First-principles data

Calculations on tetragonal La2Ni2Zn [P4/mbm, No. 127] with DFT (r2SCAN) yield a quadrupole coupling size (Ni) of 20.0 MHz, a highest NQR line (Ni) of 10.0 MHz, a field gradient Vzz (Zn) of 2.43 ×10²¹ V/m², a field gradient's asymmetry (Zn) of 0.00, a quadrupole coupling size (Zn) of 7.16 MHz and a highest NQR line (Zn) of 2.15 MHz.
With DFT (r2SCAN), we obtain for Y3NiRu [Pmmn] a quadrupole coupling size (Ru) of 69.1 MHz and a highest NQR line (Ru) of 19.9 MHz.
With r2SCAN+rVV10, we obtain for CsRbMoSeS2 [C2/m] a quadrupole coupling size (Rb) of 7.76 MHz, a highest NQR line (Rb) of 3.89 MHz, a field gradient Vzz (Mo) of -6.18 ×10²¹ V/m², a field gradient's asymmetry (Mo) of 0.58, a quadrupole coupling size (Mo) of 3.29 MHz and a highest NQR line (Mo) of 0.932 MHz.
Calculations on triclinic C24H16Cl4I2N4O4Ru2 [P-1, No. 2] with r2SCAN+rVV10 yield a quadrupole coupling size (I) of 2064 MHz and a highest NQR line (I) of 619 MHz.
With DFT (r2SCAN), we obtain for hexagonal Hf6RuSb2 [P-62m, No. 189] a quadrupole coupling size (Sb) of 35.6 MHz and a highest NQR line (Sb) of 10.7 MHz.
With DFT (r2SCAN), we obtain for Sc4NiB14 [P4/mnc] a quadrupole coupling size (Ni) of 18.3 MHz and a highest NQR line (Ni) of 9.17 MHz.
Calculations on Mg2ZnSeS2 [Cmc21] with DFT (r2SCAN) yield a quadrupole coupling size (S) of 5.60 MHz and a highest NQR line (S) of 2.80 MHz.
Calculations on tetragonal CrNi6Cu [P4/mmm, No. 123] with DFT (r2SCAN) yield a quadrupole coupling size (Cu) of 5.14 MHz and a highest NQR line (Cu) of 2.57 MHz.
Calculations on tetragonal CeNiAsO [P4/nmm, No. 129] with DFT (r2SCAN) yield a quadrupole coupling size (As) of 10.7 MHz, a highest NQR line (As) of 5.42 MHz, a field gradient Vzz (O) of 0.74 ×10²¹ V/m², a field gradient's asymmetry (O) of 0.15, a quadrupole coupling size (O) of 0.459 MHz and a highest NQR line (O) of 0.137 MHz.
With DFT (r2SCAN), we obtain for tetragonal Nb2Co2Zn [P4/mbm, No. 127] a quadrupole coupling size (Co) of 55.3 MHz, a highest NQR line (Co) of 11.8 MHz, a field gradient Vzz (Zn) of 3.90 ×10²¹ V/m², a field gradient's asymmetry (Zn) of 0.00, a quadrupole coupling size (Zn) of 11.5 MHz and a highest NQR line (Zn) of 3.45 MHz.
With DFT (r2SCAN), we obtain for Ca4PdGe [C2/c] a quadrupole coupling size (Ge) of 28.5 MHz and a highest NQR line (Ge) of 4.74 MHz.
Calculations on stannite-type Cu2CoSiS4 with DFT (r2SCAN) yield a quadrupole coupling size (S) of 16.7 MHz and a highest NQR line (S) of 8.45 MHz.
Calculations on K2CrO3(SO4) [P21/c] with DFT (r2SCAN) yield a quadrupole coupling size (S) of 10.9 MHz and a highest NQR line (S) of 5.44 MHz.
Calculations on orthorhombic CsNiIrF6 [Imma, No. 74] with r2SCAN+U yield a quadrupole coupling size (Ni) of 14.4 MHz and a highest NQR line (Ni) of 7.20 MHz.
With DFT (r2SCAN), we obtain for monoclinic Ba2Ca(BO3)2 [C2/m, No. 12] a quadrupole coupling size (Ca) of 1.70 MHz, a highest NQR line (Ca) of 0.363 MHz, a field gradient Vzz (B) of 2.66 ×10²¹ V/m², a field gradient's asymmetry (B) of 0.04, a quadrupole coupling size (B) of 2.61 MHz and a highest NQR line (B) of 1.31 MHz.
With DFT (r2SCAN), we obtain for cubic tantalum monoxide [Pm-3m, No. 221] a quadrupole coupling size (O) of 1.23 MHz and a highest NQR line (O) of 0.368 MHz.